First-principles data

r²SCAN+rVV10 run on wurtzite AlN(0001) thin-film capacitor with its top and bottom Mo(111) electrodes shorted together, 8 cation planes thick, bcc Mo strained to fit the film, abrupt single-domain model, planes counted from the interface that the polarization points away from (remark: not checked against measurements; an electrode reconstructed) finished: layer-projected DOS at the Fermi energy, cation layer 1 = 0.0047 per eV per cation, layer-projected DOS at the Fermi energy, cation layer 2 = 0.00048 per eV per cation, layer-projected DOS at the Fermi energy, cation layer 3 = 5e-05 per eV per cation, layer-projected DOS at the Fermi energy, cation layer 4 = 1.1e-05 per eV per cation, layer-projected DOS at the Fermi energy, cation layer 5 = 5.9e-05 per eV per cation, layer-projected DOS at the Fermi energy, cation layer 6 = 0.00046 per eV per cation
RPBE//rev-vdW-DF2 run on the reaction MoO2(C2H5)I* → MoO2(C2H4)I* + H* on Mo(110) (remark: this method puts whole depositions too far uphill) finished: reaction energy at infinite separation of the adsorbed species = -0.34 eV
ωB97M-V//ωB97X-D3(BJ) run on the gas-phase dissociation Si(NCO)3⁺ → Si(NCO)2 + NCO⁺ (remark: not checked against measurements) finished: ΔE of dissociation at 0 K = 7.67 eV
r2SCAN meta-GGA run on P-doped Si3Ge (P-4m2, 2.08% of Si sites substituted, 7.5×10²⁰ cm⁻³), ordered alloy, periodic array of neutral dopants, site beside 4 Si, at the undoped r2SCAN lattice, site symmetry -42m, no spin-orbit coupling (remark: the same calculation in HSE06 missed its lab check; another form is close in energy, and other methods may prefer it) finished: optical effective mass m*_opt from rigidly filling the undoped host's conduction band with as many electrons = 0.444 m_0, unscreened intraband plasma energy ħω_p of the dopant-free host with the Fermi level rigidly shifted to the same electron density = 1.53 eV
ωB97M-V/C-PCM//B3LYP-D4 run on the aqueous cleavage of the Sn-N bond of Sn(OH)3-NHSn(OH)3 (a cluster model of the oxidised surface of a nitride of Sn) by F⁻, 3 further explicit waters, etchant at 1 mol/L, a path on which the metal first binds the new group (remark: this method missed its lab check; the metal has fewer neighbors than in many solids, so may react far more easily than its film; the metal may hold too few waters; ωB97M-V's barriers on metals are below measured ones; forms with a further bridge, which can be much lower, were left out) finished: Gibbs free energy of activation ΔG‡ at 25 °C for the greatest climb from the reactants or any previously reached minimum = 68.3 kJ/mol, log10 of the Eyring rate constant per bond (s⁻¹) at 25 °C and 1 M etchant = 0.8
PBEsol on rescaled r²SCAN geometries run on CuAl2 (space group I4/mcm), free-standing 0.57 nm thick (110) film, 5 atomic layers, both faces Al-terminated and cut 1.35 Å above the next Al layer, with 4.9 N atoms/nm² adsorbed in an ordered layer on the top face, 300 K, current along [001] (remark: not checked against measurements) finished: G_ball/W (ΔE_F = -0.2 eV) = 2.37 G₀/nm, G_ball/W (ΔE_F = -0.1 eV) = 3.14 G₀/nm, G_ball/W (ΔE_F = +0.1 eV) = 4.13 G₀/nm, G_ball/W (ΔE_F = +0.2 eV) = 3.69 G₀/nm
r²SCAN+rVV10 run on Al/Ta co-substituted Pca2₁ HfO2 (Al on 6.25% of cation sites, Ta on 6.25% of cation sites), zero external stress, random alloy modelled by one Hf28Al2Ta2O64 SQS finished: mean q_B(Al) = 2.60 e, mean q_B(Hf) = 2.73 e, mean q_B(Ta) = 3.04 e, mean q_B(O) = -1.37 e
r²SCAN + one-dimensional multiphonon theory with HSE06 coupling run on monoclinic HfO2 (space group P21/c), carbon-on-oxygen substitution adjacent to hydrogen in an interstitial position, 3-coordinate O site, mean O–Hf bond length 2.08 Å, spin-only moments 0 μB (charge +3) and 1 μB (charge +2), charge +3 in a higher-lying local minimum (remark: it has rearranged away from the named sites; one charge is never the lowest (negative U); the carrier changes its orbital on the way; one vibration describes it poorly; from an extrapolated curve; near or past the s-wave limit, so it only shows fast capture; such values missed their lab check badly, and real capture can be far faster) finished: electron-capture cross section of the +3 charge state at 300 K, direct multiphonon process = 4.4e-14 cm²